Simulation summary

When V12Pt3Si [Pmmm] is calculated with r2SCAN, the width of the hyperbolic region is 0.00 eV and the mean ε2 over 800–2500 nm (interband only, no Drude term) is 66.
When MnTa4C2S4 [P2/m] is calculated with HSE06, the calculated band gap is 0.00 eV.
When ScCoSn2 [Cmcm] is calculated with r2SCAN, the Co magnetic moment is 0.47 μB.
When Li3MnPu2Se6 [C2/m] is calculated with r2SCAN, the nearest-neighbour Mn–Se distance is 2.74 Å, the nearest-neighbour Li–Se distance is 2.78 Å and the nearest-neighbour Pu–Se distance is 2.86 Å.